First-principles data

compound	symmetry	method	remark	total energy with respect to the I-4 structure [meV per atom]
AlPS4	I222	LDA	doubtful: it relaxed to a cell whose proportions differ from the given one's by over 8%	35.48
Cu2ZnSnS4	I-42m	r2SCAN	-	2.73